Simulation summary

MnCu2 (Cmme, orthorhombic), (100) face
functional: r2SCAN
work function: 4.09 eV

Cs2SbBr6 (Fm-3m, cubic), (111) face
functional: r2SCAN
work function: 5.42 eV

NbV2C (Cmcm, orthorhombic), (021) face
functional: r2SCAN
work function: 4.20 eV

Cr2FeP3 (Pnma, orthorhombic), (101) face
functional: r2SCAN
work function: 5.09 eV

HfOs (Pm-3m), (211) surface
functional: r2SCAN
work function: 3.59 eV

V3Mn3C4 (C2/m, monoclinic), (001) face
functional: r2SCAN
work function: 4.45 eV

Ti5FeSb6 (P-3m1), (10-10) surface
functional: r2SCAN
work function: 4.64 eV

Ba2Bi (I4/mmm, tetragonal), (112) face
functional: r2SCAN+rVV10
work function: 2.49 eV

TiMo2Si (P42/mmc, tetragonal), (112) face
functional: r2SCAN
work function: 3.94 eV

YAlB4 (Cmmm, orthorhombic), (221) face
functional: r2SCAN
work function: 3.93 eV

orthorhombic Mn2B, (010) face
functional: r2SCAN
work function: 3.86 eV

Mn2NbAl (Fm-3m, cubic), (210) face
functional: PBEsol
work function: 4.11 eV

L21 Pd2TiIn, (110) face
functional: r2SCAN
work function: 4.34 eV

γ-Nb5Si3, (0001) face
functional: r2SCAN
work function: 3.61 eV

SrSi6 (Cmcm), (100) surface
functional: r2SCAN
work function: 3.82 eV

Co3Ga2Ge (Cmmm, orthorhombic), (131) face
functional: r2SCAN
work function: 4.68 eV

NiPd2Zn (Fm-3m, cubic), (101) face
functional: r2SCAN
work function: 4.50 eV

Heusler ScAu2Al, (211) face
functional: r2SCAN
work function: 3.99 eV

Co2Rh (Pnma), (101) surface
functional: r2SCAN
work function: 4.74 eV

Zr3Os3Si2B (P-62m, hexagonal), (10-10) face
functional: r2SCAN
work function: 4.12 eV

MoCr2Mn2 (I4/mmm), (114) surface
functional: r2SCAN+rVV10
work function: 4.13 eV

FePt2Cu (I4/mmm), (112) surface
functional: r2SCAN
work function: 5.05 eV

ReTeS (F-43m, cubic), (100) face
functional: r2SCAN+rVV10
work function: 4.81 eV

La2Rh3Ge (R-3m, rhombohedral), (11-23) face
functional: PBEsol
work function: 3.31 eV

Heusler Co2HfAl, (110) face
functional: r2SCAN
work function: 4.32 eV

Fe7Ge (I4/mmm, tetragonal), (101) face
functional: r2SCAN
work function: 4.35 eV

TeO3 (P41212, tetragonal), (111) face
functional: r2SCAN
work function: 7.45 eV

Ni2SbTe (P-6m2, hexagonal), (0001) face, no spin
functional: r2SCAN
work function: 4.88 eV

Ni2P (P-62m), (10-10) surface, no spin
functional: r2SCAN
work function: 5.03 eV

RuSb (Pnma, orthorhombic), (001) face
functional: r2SCAN
work function: 4.62 eV

τ-MnAl (P4/mmm), (201) surface
functional: r2SCAN
work function: 4.28 eV

LuCuO3 (Cmc21), (110) surface
functional: r2SCAN+U
work function: 5.46 eV